Calculated properties

monoclinic CaMg₂Al₂N₄ (Cm)
functional: r2SCAN
elastic stiffness C11: 229 GPa
elastic stiffness C12: 74.8 GPa
elastic stiffness C13: 105 GPa
elastic stiffness C22: 290 GPa
elastic stiffness C23: 72.4 GPa
elastic stiffness C33: 236 GPa

O3-sodium cobalt oxide
functional: r²SCAN+U
NN Co–O separation: 1.94 Å
NN Na–O separation: 2.31 Å